DFT results

crystal & case & method & remark & migration barrier [eV] \\
\hline
C54 TiSi$_{2}$ & migration of the Al$_\text{Ti}$–V$_\text{Ti}$ pair, path: the lowest for long-range travel within one plane & RPBE & not checked against measurements & 3.78 \\